- F at the Mo/β-Si₃N₄ coincidence phase boundary, (110) plane of Mo against (0001) plane of β-Si₃N₄, one solute per 1.05 nm² of interface, lattice-matched at 15:2 surface cells with a 19.5° twist, mismatch strain of 3.6% and 1.5% taken up by Si₃N₄: PBEsol (remark: not checked against measurements; an idealized interface, with no sites tried inside the Si3N4; a lower, rearranged form isn't counted) segregation energy from a substitutional site in bulk Mo (negative if bound) (most stable site) -4.32 eV
- As_S in free-standing monolayer 2H-MoS₂: HSE06 (remark: a lower bound, as the guest's own compounds aren't counted; not checked against measurements) formation energy when neutral (Mo-rich, with As from solid As) 0.78 eV, formation energy when neutral (S-rich, with As from solid As) 2.24 eV
- SiH₃F on the Si-terminated (110) surface of Mo₅Si₃: optB88-vdW//rev-vdW-DF2 (remark: the same calculation in rev-vdW-DF2 missed its lab check on binding energies) harmonic free energy of adsorption at 10 Pa (200 °C) 0.07 eV, harmonic free energy of adsorption at 10 Pa (300 °C) 0.32 eV, harmonic free energy of adsorption at 10 Pa (400 °C) 0.56 eV
- amorphous InGaZnO4 of low density (4.75 g/cm³), Ga atom (bonded to 4 O at 1.82 to 1.97 Å), defect-free, quenched sample 1: r2SCAN with semicore states (remark: such values missed their lab check; a learned potential made the glass) quadrupole coupling C_Q of ⁷¹Ga 20.5 MHz
- gas-phase dissociation TiCl2(OEt)⁻ → TiCl(OEt) + Cl⁻: ωB97M-V//ωB97X-D3(BJ) (remark: not checked against measurements) dissociation energy at 0 K 2.49 eV
- the gas-phase dissociative ionization e⁻ + CaF2 → CaF + F⁺ + 2 e⁻: r2SCAN-D4//ωB97X-D3(BJ) (remark: not checked against measurements) thermochemical threshold energy at 0 K 23.53 eV
- reaction Al(CH3CH(CH2)CH3)2(CH3)* → Al(CH3CH(CH2)CH3)2* + CH3* on Al-terminated γ-TiAl(110): RPBE//rev-vdW-DF2 (remark: this method puts whole depositions too far uphill) reaction energy (each species adsorbed separately) -0.32 eV
- MnP-type PtSi: LAK (remark: not checked against measurements; the lattice has imaginary phonons at 295 K in one or more functionals) ballistic conductance per area (across the (111) plane) 0.450 ×10¹⁵ S/m², ballistic conductance per area (mean over all planes) 0.443 ×10¹⁵ S/m²